According to HISS, Ca on Hf's site next to interstitial F in monoclinic HfO2 (P21/c) (net spin 1 μB at charge -2 and 0 μB at charge -3, in a metastable form at charge -2) (remark: one charge is never the lowest (negative U); the host also self-traps holes; such barriers missed their lab check, and real ones can be far lower) has an activation barrier for capture of a hole at charge -3, Marcus model of 0.06 eV.
According to HSE06 hybrid DFT, a V_N-P_Si pair in β-Si3N4 (on the N site with 3 Si neighbours at a mean 1.74 Å, net spin 1 μB at charge -1 and 0 μB at charge -2) (remark: one charge is never the lowest (negative U); other motions may carry the capture; the carrier changes its orbital on the way; such barriers missed their lab check, and real ones can be far lower) has an activation barrier for capture of a hole at charge -2, Marcus model of 1.53 eV.
According to HSE06 hybrid DFT, O on As's site in zinc-blende GaAs (F-43m) (net spin 1 μB at charge 0 and 0 μB at charge -1) (remark: one charge is never the lowest (negative U); one vibration describes it poorly; from an extrapolated curve; such barriers missed their lab check, and real ones can be far lower) has a Marcus barrier height for electron trapping at the defect with charge 0 of 0.02 eV, a ΔE_b for hole capture, q = -1 (classical, from potential energy curves along the configuration coordinate) of 0.00 eV and an activation barrier for capture of a hole at charge -1, Marcus model of 0.01 eV.
At the HISS level, N on O's site next to a vacancy of Ga in beta-Ga2O3 (C2/m) (on the Ga site with 4 O neighbours at a mean 1.84 Å and the O site with 3 Ga neighbours at a mean 1.87 Å, net spin 0 μB at charge +2 and 1 μB at charge +1) (remark: one charge is never the lowest (negative U); the same atoms are lower as another defect; it has rearranged away from the named sites; such barriers missed their lab check, and real ones can be far lower) shows a Marcus barrier height for electron trapping at the defect with charge +2 of 0.02 eV.
At the DD-r2SCAN level, Au_Si in zinc blende SiGe (an ordered alloy, net spin 2 μB at charge +1 and 1 μB at charge 0) (remark: the spin is unsure; a lower electronic state was found; such barriers missed their lab check, and real ones can be far lower) shows a Marcus barrier height for electron trapping at the defect with charge +1 of 1.62 eV and an activation barrier for capture of a hole at charge 0, Marcus model of 0.02 eV.